Computed values

G₀W₀@PBEsol predicts that TiV3 (#65) (start: PBEsol) has a G0W0/PBEsol hot-electron lifetime at 2 eV of 5.0 fs, an inelastic mean free path λ for electrons at 2 eV from one-shot GW with a PBEsol starting point of 1.5 nm, an inelastic lifetime τ of 2 eV holes from PBEsol-based G0W0 of 2.3 fs, a hole IMFP at 2 eV from PBEsol-based G0W0 of 0.7 nm and an inelastic mean free path λ for electrons at 5 eV from one-shot GW with a PBEsol starting point of 0.6 nm.